DFT results

crystal & case & method & remark & electric quadrupole coupling constant C_Q of the O-17 nucleus [MHz] \\
\hline
a-InGaZnO$_{4}$ & O atom (bonded to 1 In and 2 Ga; 3.11 Å from the defect) at an O vacancy holding one H (charge +1; as H on metal; the missing O was bonded to 1 In, 1 Ga and 1 Zn; nearest metals Ga at 2.0 Å, In at 2.3 Å, Zn at 2.5 Å, Ga at 2.8 Å and Ga at 3.2 Å) & HSE06 on r²SCAN geometries & such values missed their lab check; a learned potential made the glass & 3.69 \\